Crystal	Space group	Method	Result
YP3O9	C222_1, no. 20	r2SCAN	density of states effective mass for electrons 0.54 m_0; electron effective density of states (Nc) at 300 K 1e+19 cm⁻³; gap to the next-higher conduction band 0.42 eV; effective hole mass 3.4 m_0; DOS effective mass m*_DOS (holes) 8.1 m_0; Nv at 300 K 5.8e+20 cm⁻³
CsAsSe3	P2_1, no. 4	r2SCAN+rVV10	density of states effective mass for electrons 1.1 m_0; electron effective density of states (Nc) at 300 K 2.8e+19 cm⁻³; gap to the next-higher conduction band 0.30 eV; effective hole mass 2.0 m_0; DOS effective mass m*_DOS (holes) 3.2 m_0; Nv at 300 K 1.4e+20 cm⁻³
Cs3TaSe4	Pnma	r2SCAN+rVV10	density of states effective mass for electrons 2.4 m_0; electron effective density of states (Nc) at 300 K 9.4e+19 cm⁻³; gap to the next-higher conduction band 0.00 eV; effective hole mass 5.7 m_0; DOS effective mass m*_DOS (holes) 5.5 m_0; Nv at 300 K 3.2e+20 cm⁻³
RbTlCuCl5	C2/c, no. 15	r2SCAN+rVV10	density of states effective mass for electrons 0.59 m_0; electron effective density of states (Nc) at 300 K 1.1e+19 cm⁻³; gap to the next-higher conduction band 1.06 eV; effective hole mass 4.9 m_0; DOS effective mass m*_DOS (holes) 6.4 m_0; Nv at 300 K 4e+20 cm⁻³
CsPmSiO4	P2_1/m, no. 11	r2SCAN	density of states effective mass for electrons 0.53 m_0; electron effective density of states (Nc) at 300 K 9.7e+18 cm⁻³; gap to the next-higher conduction band 0.47 eV; effective hole mass 8.8 m_0; DOS effective mass m*_DOS (holes) 9.2 m_0; Nv at 300 K 7e+20 cm⁻³
MgAmSi2O6	C2/c, no. 15	r2SCAN	density of states effective mass for electrons 0.41 m_0; electron effective density of states (Nc) at 300 K 6.5e+18 cm⁻³; splitting between the lowest CB and the next like-spin CB 1.36 eV; DOS effective mass m*_DOS (holes) 30 m_0; Nv at 300 K 4.1e+21 cm⁻³; spacing between the uppermost valence band and the next one of like spin 0.00 eV
C22H14Br2N2	Pnc2, no. 30	r2SCAN+rVV10	density of states effective mass for electrons 12 m_0; electron effective density of states (Nc) at 300 K 9.8e+20 cm⁻³; gap to the next-higher conduction band 0.00 eV; effective hole mass 4.5 m_0; DOS effective mass m*_DOS (holes) 3.5 m_0; Nv at 300 K 1.6e+20 cm⁻³
VOF2	Cc, no. 9	r2SCAN+U	density of states effective mass for electrons 7.8 m_0; electron effective density of states (Nc) at 300 K 5.5e+20 cm⁻³; splitting between the lowest CB and the next like-spin CB 0.00 eV; exchange splitting between the conduction band minima of the two spin channels 0.33 eV; effective hole mass 9.4 m_0; DOS effective mass m*_DOS (holes) 10 m_0
K2Ce2HfS6	C2/m, no. 12	r2SCAN+rVV10	density of states effective mass for electrons 0.83 m_0; electron effective density of states (Nc) at 300 K 1.9e+19 cm⁻³; splitting between the lowest CB and the next like-spin CB 0.20 eV; exchange splitting between the conduction band minima of the two spin channels 0.13 eV; effective hole mass 42 m_0; DOS effective mass m*_DOS (holes) 13 m_0
C11H11F5O3S	P-1, no. 2	r2SCAN+rVV10	density of states effective mass for electrons 12 m_0; electron effective density of states (Nc) at 300 K 1.1e+21 cm⁻³; gap to the next-higher conduction band 0.01 eV; effective hole mass 6.8 m_0; DOS effective mass m*_DOS (holes) 7.5 m_0; Nv at 300 K 5.2e+20 cm⁻³
LiAgIrF6	C2/c, no. 15	r2SCAN	density of states effective mass for electrons 4.7 m_0; electron effective density of states (Nc) at 300 K 2.6e+20 cm⁻³; splitting between the lowest CB and the next like-spin CB 0.00 eV; exchange splitting between the conduction band minima of the two spin channels 2.46 eV; effective hole mass 2.7 m_0; DOS effective mass m*_DOS (holes) 1.8 m_0
C5H12ClNO	P21/c	r2SCAN+rVV10	density of states effective mass for electrons 3.9 m_0; electron effective density of states (Nc) at 300 K 1.9e+20 cm⁻³; gap to the next-higher conduction band 0.08 eV; effective hole mass 7.1 m_0; DOS effective mass m*_DOS (holes) 11 m_0; Nv at 300 K 9.6e+20 cm⁻³